Calculated properties

crystal & symmetry & theory & vL (polycrystal) [km s⁻¹] & transverse sound velocity vt of the polycrystalline aggregate [km s⁻¹] & Debye temperature ΘD from the average sound velocity [K] \\
\hline
Ba4Pd2CuAuP4 & Imm2, no. 44 & DFT-PBEsol & 4.231 & 2.324 & 269.0 \\
magnesium zinc cadmium oxide (Mg2ZnCd3O6) & P1, no. 1 & DFT-PBEsol & 5.248 & 2.249 & 315.5 \\